DFT results

With r2SCAN+rVV10, we obtain for MgBeTe₂ (P4̄m2) a ΔH_f of -0.68 eV/atom.
Calculations on Zr₂Nb₂In (I4/mmm) with r2SCAN yield an α²F-weighted log-average phonon energy from r2SCAN of 13.5 meV, a clean-limit London penetration depth (r2SCAN) of 60 nm, a ξ_clean (r²SCAN) of 63 nm, a relative spread of the superconducting gap Δ_k across the Fermi surface in r2SCAN of 63 % and a λ_ep⟨(ħω)²⟩ with the r²SCAN functional of 200 meV².
With r2SCAN, we obtain for lanthanum oxytelluride (P3̄m1) a G-modulus of 46 GPa and a Young's modulus E of 117 GPa.
Calculations on Ca₂MgHgS₄ (P3̄m1) with r2SCAN yield a theoretical VBM–CBM gap of 2.47 eV.